First-principles data

Q: What does harmonic transition-state theory on rev-vdW-DF2 give for the reaction IrO(Cp)* → Ir(Cp)* + O* on Ir(100) (remark: this method missed its lab check on barriers; an adsorbate's ring lies on the surface, and has nearly left its metal)?
A: The log10 of the rate constant of the forward reaction in s⁻¹ at 200 °C is 6.5, the log10 of the rate constant of the forward reaction in s⁻¹ at 300 °C is 7.6 and the log10 of the rate constant of the forward reaction in s⁻¹ at 400 °C is 8.3.

Q: What does harmonic transition-state theory on optB88-vdW//rev-vdW-DF2 give for adsorbed Mo(PF₃)₄ splitting into adsorbed Mo(PF₃)₃ and PF₃ on tetragonal MoSi₂(110) with Mo/Si termination (remark: the same calculation in rev-vdW-DF2 missed its lab check on barriers; an earlier saddle may be higher; no saddle was found on the path)?
A: The log10 of the rate constant of the forward reaction in s⁻¹ at 200 °C is 10.4, the log10 of the rate constant of the forward reaction in s⁻¹ at 300 °C is 11.0 and the log10 of the rate constant of the forward reaction in s⁻¹ at 400 °C is 11.5.

Task: estimate the harmonic transition-state theory on RPBE//rev-vdW-DF2 result for the formation of 2 NH₂* from N₂H₄* on Ru(0001) at a precoverage of 5.9 C₂H₅ nm⁻² (simulation cell of 1.02 nm² in the surface plane) (remark: the reactant is unbound in this method, so this means little).
Answer: log10 of the rate constant of the forward reaction in s⁻¹ at 200 °C 10.0, log10 of the rate constant of the forward reaction in s⁻¹ at 300 °C 10.6 and log10 of the rate constant of the forward reaction in s⁻¹ at 400 °C 11.0

Q: What does harmonic transition-state theory on RPBE//rev-vdW-DF2 give for COOH* scission to CO₂* + H* on Si-terminated ZrSi₂ (021) (axis convention c < a < b)?
A: The log10 of the rate constant of the forward reaction in s⁻¹ at 200 °C is 4.5, the log10 of the rate constant of the forward reaction in s⁻¹ at 300 °C is 5.9, the log10 of the rate constant of the forward reaction in s⁻¹ at 400 °C is 6.8 and the common logarithm of the rate constant of the back reaction in s⁻¹ per site, at 300 °C and unit coverages is 5.3.

Q: What does harmonic transition-state theory on RPBE//rev-vdW-DF2 give for the reaction Al(CH3)2Cl* → Al(CH3)Cl* + CH3* on Al-terminated θ-CuAl2(001) precovered with 1.1 iPr-amd per nm² (1.83 nm² cell, iPr-amd: N,N'-diisopropylacetamidinate) (remark: may be too fast, as any rise to the separated fragments isn't counted)?
A: The log10 of the rate constant of the forward reaction in s⁻¹ at 200 °C is 5.7, the log10 of the rate constant of the forward reaction in s⁻¹ at 300 °C is 6.7, the log10 of the rate constant of the forward reaction in s⁻¹ at 400 °C is 7.4 and the log10(sr) at 300 °C, with sr the reactive sticking coefficient without blocking by the layer is -9.9.

Q: What does harmonic transition-state theory on optB88-vdW//rev-vdW-DF2 give for the reaction Co(tmeda)Cl2* → CoCl2* + tmeda* on Co/Si-terminated CoSi2(110) (tmeda: tetramethylethylenediamine) (remark: the same calculation in rev-vdW-DF2 missed its lab check on barriers; the path may rise further; only an estimate, as no saddle converged)?
A: The log10 of the rate constant of the forward reaction in s⁻¹ at 200 °C is 6.5, the log10 of the rate constant of the forward reaction in s⁻¹ at 300 °C is 7.8, the log10 of the rate constant of the forward reaction in s⁻¹ at 400 °C is 8.7, the common logarithm of the rate constant of the back reaction in s⁻¹ per site, at 300 °C and unit coverages is 4.4 and the log10 of the reactive sticking coefficient at 300 °C is 0.0.

Q: What does harmonic transition-state theory on RPBE//rev-vdW-DF2 give for the step TiCl₄* + SiI₃* → TiCl₃* + SiClI₃* on the Si/Ti-terminated (131) facet of C54-TiSi₂ (axes a < b < c) (remark: the saddle has no imaginary mode on a rigid slab; close to its periodic image, so may depend on the cell's size; a much lower path may exist; a reactant or product has no intact minimum; further bonds break past the saddle)?
A: The log10 of the forward rate constant in s⁻¹ at 200 °C, per site at unit coverages is -7.5, the log10 of the forward rate constant in s⁻¹ at 300 °C, per site at unit coverages is -3.9 and the log10 of the forward rate constant in s⁻¹ at 400 °C, per site at unit coverages is -1.4.

Task: estimate the harmonic transition-state theory on optB88-vdW//rev-vdW-DF2 result for the reaction NiCp(NO)* → Ni(NO)* + (Cp)* on Al/Ni-terminated NiAl(110) precovered with 22.4 Ni per nm² (simulation cell of 0.94 nm² in the surface plane) (remark: the same calculation in rev-vdW-DF2 missed its lab check on clean surfaces' barriers; the surface itself rearranges; the layer rearranges into a higher form than its reference, and a lower one may exist; an adsorbed state may be short-lived; only an estimate, as no saddle converged; may be too fast, as any rise to the separated fragments isn't counted).
Answer: log10 of the rate constant of the forward reaction in s⁻¹ at 200 °C 7.9, log10 of the rate constant of the forward reaction in s⁻¹ at 300 °C 8.7 and log10 of the rate constant of the forward reaction in s⁻¹ at 400 °C 9.3